First-principles data

## Sr2TiNbO6 (P4/mmm)
PBEsol results
mean density of states in a window of roughly ±0.2 eV centred on E_F: 0.208 states/eV per atom